Simulation summary

Task: estimate the HSE06 hybrid DFT result for a (112̄0) thin film of Co2 Ir1 Ni1 (with a thickness of about 8 Å) (remark: doubtful: the run may have ended in a false, metastable or unconverged electronic or spin state).
Answer: net spin moment 1.4 μB per atom

Task: estimate the HSE06 hybrid DFT result for the (110) facet of Al1 Fe2 (space group I4₁/amd) (5.0 Å thick film).
Answer: net spin moment 1.9 μB per atom

Q: What does HISS give for F6 Fe1 Mn1 Sn1 (space group C2)?
A: The net spin moment is 1.0 μB per atom.

Q: What does optB88-vdW give for the (010) surface of Ti2VSi2Ge (space group Cmmm) (6.4 Å film)?
A: The net spin moment is 0.1 μB per atom.

Task: estimate the HSE06 hybrid DFT result for Cr2 Rh3 Zn1 (space group P4/mmm).
Answer: net spin moment 1.0 μB per atom

Task: estimate the r2SCAN meta-GGA result for the (100) facet of Ag1 In1 Ti1 (space group C2/m) (21.4 Å thick film).
Answer: net spin moment 0.4 μB per atom

Q: What does HSE06 hybrid DFT give for a (001) film of EuCrO3 (about 8 Å thick, with Se for the outermost O)?
A: The net spin moment is 1.8 μB per atom.

Q: What does HSE06 hybrid DFT give for the (100) surface of Co2PtNi8 (space group C2/m) (12.3 Å film)?
A: The net spin moment is 1.0 μB per atom.

Task: estimate the r2SCAN meta-GGA result for the (110) facet of Mg2 Mn1 S6 Sc2 (space group C2/m) (5.2 Å thick film).
Answer: net spin moment 0.5 μB per atom

Task: estimate the DFT (PBEsol) result for the (001) facet of Cr2 Pt8 V1 (space group Immm) (17.3 Å thick film).
Answer: net spin moment 0.5 μB per atom

Q: What does HSE06 hybrid DFT give for the (110) surface of Ca2Cr3O8 (space group C2/m) (5.1 Å film)?
A: The net spin moment is 0.5 μB per atom.

Task: estimate the HSE06 hybrid DFT result for a 2D slab of Cl2 Co2 O3 Te1 (space group P2₁/m) (number of layers: 1).
Answer: net spin moment 0.8 μB per atom